Compound  Space group  System  Functional  Remark  Enthalpy of formation [eV per atom]
ThBi₃  Pm3̄m, cubic  -  PET-OMat-S (machine-learned potential)  -  -0.3
Rb₂Li₂SeS  P4mm, tetragonal  1 + 1 superlattice  GGA-PBEsol  -  -1.2
PtNiGe₂  Pmn2₁, orthorhombic  -  SevenNet-l3i5 (machine-learned potential)  -  -0.4
LaYBr3Cl3  P-6  1 + 1 superlattice  GGA-PBE  doubtful: it includes the strain energy of another functional's geometry  -2.2